Simulation summary

* Hf5TiNi4Zn2 (space group I4/mmm): PBEsol (remark: doubtful: the cell and its end members may not have kept one structure) alloy formation enthalpy from the P4/mmm parent compounds Ti3Ni2Zn and Hf3Ni2Zn 13.68 meV per atom